We ran r2SCAN on an In atom (bonded to 6 O; to 5 O without the defect; 3.45 Å from the defect) at interstitial H (charge -1; as a hydroxyl; nearest metals Ga at 2.4 Å, In at 2.5 Å, In at 2.7 Å, In at 2.9 Å and In at 3.0 Å) in In-Ga-O in the amorphous phase (In:Ga at. ratio 2:1) (remark: such values missed their lab check, which had only other elements; a learned potential made the glass; the structure isn't a minimum in HSE06; it may ionize in a larger cell; metals trap two of the electrons, and in HSE06 such forms are almost never as stable as charge +1) and found that its quadrupole coupling C_Q of ¹¹⁵In is -407 MHz and its field-gradient asymmetry η is 0.39.

We ran r2SCAN on an In atom (bonded to 5 O at 2.00 to 2.26 Å) in In₂O₃ in the amorphous state (sample 6, generated by quenching, no defect introduced) (remark: such values missed their lab check, which had only other elements; a learned potential made the glass) and found that its quadrupole coupling C_Q of ¹¹⁵In is 228 MHz and its field-gradient asymmetry η is 0.71.

We ran HSE06 on r2SCAN geometries on an In atom (bonded to 6 O at 2.07 to 2.29 Å) (the lower in coupling of 2 such) in non-crystalline In–Ga–Zn oxide with [In]:[Ga]:[Zn] = 3:2:1 (sample 5, generated by quenching, no defect introduced) (remark: such values missed their lab check, which had only other elements; a learned potential made the glass) and found that its quadrupole coupling C_Q of ¹¹⁵In is -281 MHz.

When an In atom (bonded to 5 O at 2.06 to 2.21 Å) in amorphous In-Zn oxide (In:Zn = 2:1) (defect-free, quenched sample 3) is calculated with HSE06 on r2SCAN geometries (remark: such values missed their lab check, which had only other elements; a learned potential made the glass; the sign means little, as η is near 1), the quadrupole coupling C_Q of ¹¹⁵In is 110 MHz.